Computed values

Compound; Space group; Method; Net moment [μB/atom]
orthorhombic TaKS₃; Pnma; DFT (r2SCAN); 0.00
tetragonal InKTe₂; I4/mcm; HSEsol; 0.00
trigonal Na₂GeB₆Bi; P3̄m1; r²SCAN+rVV10; 0.00
NaZnN; P-6m2; DFT (r2SCAN); 0.00